Simulation summary

compound; system; functional; remark; result
ferroelectric orthorhombic hafnium oxide; O-site C (CO), O sublattice position coordinated by 4 Hf atoms, mean separation 2.18 Å, total spin magnetization 0 μB (charge state +4), 1 μB (charge state +3), metastable state of the +4 defect; HSE06 hybrid DFT; it has rearranged away from the named sites; "mass-weighted atomic displacement between the relaxed +4 and +3 charge states 3.56 amu^½ Å; maximum atomic displacement between charge states +4 and +3 0.21 angstrom"
gas-phase adduct of MoCl4 with H2S preceding oxidative addition to form MoH(SH)Cl4; multiplicity = 3; ωB97X-D3(BJ); -; "molar entropy at 298 K and 1 bar referenced to the isolated reactants -135.4 J/(mol K); net charge of the first reactant fragment from Hirshfeld population analysis -0.23 e; sum of atomic spin populations over the first reactant 1.97"